DFT results

compound, space group, functional, ΔHf [eV per atom]
rhombohedral Hf2Ti3Rh, "R-3m, no. 166", DFT-r2SCAN, -0.35